Computed values

Task: estimate the r2SCAN+rVV10 result for a short-circuited thin-film capacitor of (001)-oriented P4mm PbTiO3 contacted by the RuO2 planes of two SrRuO3(001) electrodes (17 cation planes thick, ending in PbO, cubic perovskite SrRuO3 strained to fit the film, abrupt single-domain model, with Ca in place of all the outermost cations at its top interface, polarized toward the top interface, planes counted from the interface that the polarization points away from) (remark: not checked against measurements).
Answer: out-of-plane polar cation–anion displacement δ_z in cation plane 13 0.28 Å, out-of-plane polar cation–anion displacement δ_z in cation plane 14 0.23 Å, out-of-plane polar cation–anion displacement δ_z in cation plane 15 0.30 Å, out-of-plane polar cation–anion displacement δ_z in cation plane 16 0.18 Å and out-of-plane polar cation–anion displacement δ_z in cation plane 17 0.36 Å